Computed values

We ran PBEsol on Rh substituting for Ir in Zr5Ir3 (P63/mcm) (1 in 12) and found that its density of states within about 0.4 eV of the Fermi level is 0.849 states/eV per atom. When V_Ni× in Ba2NiO4 (I4/mmm) (35-atom supercell) is calculated with r²SCAN, the density of states within about 0.4 eV of the Fermi level is 0.682 states/eV per atom, the spin polarisation near the Fermi level is -37.06 %, the net spin moment of the cell is 3.987 μB and the largest spin moment on one atom is 0.766 μB. We ran PBEsol on a (110)-oriented surface of CoPtCu2 (P4mm) (slab thickness = 3.8 Å) and found that its work function is 5.2 eV. When V_Ge× (site 2 of 12) in Ge6C (R3m) (42-atom simulation cell, C-rich chemical potentials) is calculated with optB88-vdW (remark: doubtful: it includes the strain energy of another functional's geometry), the formation energy is 1.2 eV. When a (110)-oriented surface of Au2GaSb (I-42d) (slab thickness = 9.6 Å) is calculated with rMS-RPBEl, the density of states within about 0.2 eV of the Fermi level is 0.435 states/eV per atom. We ran WC on a (110)-oriented surface of Ta5W4Cu (P4/mmm) (slab thickness = 9.1 Å) and found that its density of states within about 0.2 eV of the Fermi level is 0.871 states/eV per atom. When ZrTaCo4 (F-43m) is calculated with r²SCAN, the spin polarisation near the Fermi level is 3.64 % and the largest spin moment on one atom is 1.388 μB. We ran PET-OMat-S (machine-learned potential) on a (101)-oriented surface of Nb4GaSb2 (I4/mcm) (slab thickness = 8.9 Å) and found that its surface energy is 1.5 J/m².